non-crystalline InGaZnO4, O atom (of those within 4 Å) whose 1s level changes most at an O vacancy (charge +2) by LAK with a full core hole on r²SCAN geometries (remark: such values missed their lab check; a learned potential made the glass; some sites include a lasting rearrangement of the glass) -> O K-edge XAS onset energy averaged over 64 sites (at a cross section of 0.25 Mb, broadened by 1 eV, aligned to the experimental ZnO peak) 531.81 eV, oxygen K-edge X-ray absorption threshold, lowest of 64 sites, taken where the cross section reaches 0.25 Mb with 1 eV broadening and calibration against the measured peak of ZnO 530.84 eV, maximum O K-edge absorption onset over 64 sites (cross-section threshold 0.25 Mb, 1 eV broadening, calibrated to the measured ZnO peak) 532.83 eV, 1σ(E_onset) for O K-edge absorption over 64 sites 0.44 eV, site-averaged oxygen K-edge X-ray absorption onset for the 3 atoms bound to 2 gallium and 2 zinc (taken at 0.25 Mb after 1 eV broadening and calibration to the experimental peak of ZnO) 531.90 eV, site-averaged oxygen K-edge X-ray absorption onset for the 4 atoms bound to 2 indium and 1 gallium (taken at 0.25 Mb after 1 eV broadening and calibration to the experimental peak of ZnO) 531.47 eV